Formula	Case	Theory	Electron work function [eV]
inverse perovskite Yb₃SnO(1 1 1) slab	terminated by Yb₃Sn over O	r2SCAN	3.40